Computed values

Calculations on a Zn atom (bonded to 4 O; 2.67 Å from the defect) at an O vacancy holding one H (charge -1; as H on metal; the missing O was bonded to 1 Ga and 2 Zn; nearest metals Ga at 1.8 Å, Zn at 2.0 Å, Zn at 2.7 Å, Ga at 3.0 Å and Ga at 3.3 Å) in a-InGaZnO4 (cooling rate 3 K/ps) with DFT-r2SCAN (remark: not checked against measurements; a learned potential made the glass; metals trap two of the electrons, and in HSE06 such forms are almost never as stable as charge +1; includes a lasting rearrangement of the glass; without the cell's charged background, about 0.2 eV higher per unit of positive charge; with the core hole its sign may differ) yield an initial-state chemical shift of the Zn 1s binding energy from its mean in the defect-free film of 0.55 eV and an initial-state Zn 1s core-level binding energy shift relative to the same atom in the defect-free structure of 0.49 eV.
Calculations on a Zn atom (bonded to 5 O; 3.26 Å from the defect) at interstitial H (charge +1; as a hydroxyl; nearest metals Ga at 2.5 Å, In at 2.5 Å, In at 2.6 Å, Ga at 2.7 Å and In at 2.8 Å) in amorphous 4:2:3 indium-gallium-zinc oxide with DFT-r2SCAN (remark: not checked against measurements; a learned potential made the glass; without the cell's charged background, about 0.2 eV higher per unit of positive charge; with the core hole its sign may differ) yield an initial-state chemical shift of the Zn 1s binding energy from its mean in the defect-free film of -0.67 eV and an initial-state Zn 1s core-level binding energy shift relative to the same atom in the defect-free structure of 0.20 eV.